Simulation summary

## Li$_{2}$MgAs$_{2}$ [R$\bar{3}$m]
r2SCAN+rVV10 results
net magnetic moment: 0.0 μB per atom

## ZrV$_{2}$O$_{5}$ [Cmcm]
r2SCAN+U results
volume: 12 Å³ per atom

## CaMgTe$_{2}$ [R$\bar{3}$m]
diffusion Monte Carlo on cohesion (with LDA's fixed nodes) results
cohesive energy by diffusion Monte Carlo: 3.57 eV per atom

## ScIrS3 [P21/c]
r2SCAN+rVV10 results
formation energy: -1.2 eV per atom

## Cr2CAs [P63/mmc]
GGA-PBEsol results
remark: the magnetic order is undecided
net magnetic moment: 0.3 μB per atom

## NaZnAl$_{2}$N$_{3}$ [Pnc2]
r²SCAN results
density: 3.82 g/cm³
energy above competing phases: 31 meV/atom
cohesive energy: 4.40 eV/atom

## Cr4Sb2P3 [P-1]
r2SCAN+rVV10 results
largest atomic moment: 2.71 μB
magnetisation: 0.00 T
size of the spin polarisation at Fermi level: 0.00 %
lead of parallel spins over the best other order: -84 meV per magnetic atom

## Ce2CrN3 [Immm]
r²SCAN results
largest atomic moment: 2.08 μB
magnetisation: 0.00 T
size of the spin polarisation at Fermi level: 0.00 %
lead of parallel spins over the best other order: -222 meV per magnetic atom

## CuB2O4 [P42/mnm]
r2SCAN+U results
largest atomic moment: 0.68 μB
magnetisation: 0.00 T
lead of parallel spins over the best other order: -1 meV per magnetic atom

## Mn5SiO12 [C2/m]
r2SCAN+U results
theoretical band gap: 0.9 eV

## RuSnSi2As5 [Pca21]
r2SCAN+rVV10 results
density: 5.86 g/cm³
energy above competing phases: 123 meV/atom
cohesive energy: 4.01 eV/atom
states at Fermi level: 0.22 per eV per atom

## Li$_{6}$LaAs$_{3}$ [P2/c]
r²SCAN results
net magnetic moment: 0.0 μB per atom

## CuWO3 [Cmmm]
r²SCAN results
theoretical band gap: 0.0 eV

## CaMnBeP$_{2}$ [P4/nmm]
HSE results
theoretical least direct gap: 1.23 eV

## Ta$_{2}$NbN$_{5}$ [Cmcm]
r²SCAN results
density: 8.51 g/cm³
energy above competing phases: 3 meV/atom
cohesive energy: 6.99 eV/atom

## CeTaC2 [R-3m]
r²SCAN results
theoretical band gap: 0.0 eV

## Si$_{3}$N$_{4}$ [I$\bar{4}$2m]
r²SCAN results
formation energy: -1.1 eV per atom
lab value: Si3N4 (β, P63): formation enthalpy = -852 kJ/mol, or -1.261 eV/atom

## BiCuNi$_{2}$O$_{6}$ [Pnma]
r2SCAN+U+rVV10 results
density: 7.21 g/cm³

## BaYCuO3 [P21/m]
r²SCAN results
formation energy: -2.6 eV per atom

## CuBS$_{2}$ [Pna2$_{1}$], (2 1 0) surface plane
r²SCAN results
remark: may be polar
surface energy: 0.5 J/m²

## Cu5FeRh6O13 [Pmn21]
r2SCAN+U results
volume: 12 Å³ per atom

## Ag$_{2}$CuF$_{6}$ [P2/m]
HSE results
theoretical least direct gap: 1.93 eV

## Mn2Sn [P63/mmc]
r²SCAN results
formation energy: 0.0 eV per atom

## BaNiTe$_{3}$ [Pnma]
r²SCAN results
volume: 30 Å³ per atom